Q: What does PBEsol on HSE06 geometries give for Sr substituting for Hf paired with Ta substituting for Hf in baddeleyite-type hafnium oxide (charge -2, spin 1/2, about C1 symmetry, nucleus: O with 1 Hf at 1.98 Å, 1 Ta at 2.00 Å and 1 Sr at 2.43 Å, 2.0 Å from the atom with the most spin) (remark: the sign means little, as η is near 1)?
A: The ¹⁷O quadrupolar coupling constant CQ is -1.71 MHz.

Q: What does r2SCAN on HSE06 geometries give for La substituting for Zr paired with H in an interstitial position in ordered Hf₀.₅Zr₀.₅O₂ in Pc (polar orthorhombic phase, Hf and Zr in alternate (001) planes, charge +1, spin 1/2, about C1 symmetry, nucleus: O with 1 O at 2.07 Å, 1 Hf at 2.08 Å, 1 Zr at 2.12 Å and 1 La at 2.31 Å, with the most spin) (remark: a lower, rearranged state exists)?
A: The ¹⁷O quadrupolar coupling constant CQ is -7.97 MHz and the atomic spin population (Voronoi partitioning) is 0.487 electrons.